Computed values

[r²SCAN] near-interfacial V_O defect containing 2 added F atoms, a-SiO2 on a-InGaZnO4, distance from interface 1 into the amorphous InGaZnO4: 0.8 Å (remark: one site in one model; a lower structure may be missing; not checked against measurements): passivation energy gain relative to 2 free F atoms (positive = bound), for a midgap Fermi level in a-InGaZnO4 = 8.05 eV, total energy gain from adding 2 free F atoms, with the Fermi level at the bottom of the conduction band of amorphous InGaZnO4 = 9.56 eV
[r²SCAN] near-interfacial V_O defect containing 2 added F atoms, a-Al2O3 on a-InGaZnO4, distance from interface 1 into the amorphous InGaZnO4: 6.4 Å (remark: one site in one model; not checked against measurements): binding energy of 2 F relative to free atoms (positive = bound), in charge state 0 before and after = 9.22 eV
[HSE06] near-interfacial V_O defect containing 2 added F atoms, a-Al2O3 on a-InGaZn4O7, distance from interface 1 into the amorphous Al2O3: 0.7 Å (remark: one site in one model; includes a wider rearrangement of the stack; a lower structure may be missing; not checked against measurements): E_bind(2 F) referenced to free atoms, positive for binding, at EF = EV of a-InGaZn4O7 = 3.99 eV, passivation energy gain relative to 2 free F atoms (positive = bound), for a midgap Fermi level in a-InGaZn4O7 = 6.46 eV, total energy gain from adding 2 free F atoms, with the Fermi level at the bottom of the conduction band of amorphous InGaZn4O7 = 8.93 eV